We ran r²SCAN+rVV10 on Cs3NaTh2Se6 (space group C2/m) and found that its mean Bader charge on cesium atoms is 0.78 e, its mean Bader charge on sodium atoms is 0.87 e, its mean Bader charge on thorium atoms is 2.26 e and its mean Bader charge on selenium atoms is -1.29 e.